Simulation summary

PBE predicts that K2TaNbO6 (P4/mmm) has a heat of formation of -2.58 eV atom⁻¹.
PET-OMat-S (machine-learned potential) predicts that Mo2S3Se (P3m1) (remark: doubtful: it includes the strain energy of another functional's geometry) has a heat of formation of -0.82 eV atom⁻¹.
PBE+D3 predicts that Cd3S2Se (C2) has a heat of formation of -0.61 eV atom⁻¹.
r²SCAN gives InYSc4N6 (Pm, monoclinic) (remark: doubtful: it includes the strain energy of another functional's geometry) a heat of formation of -1.73 eV atom⁻¹.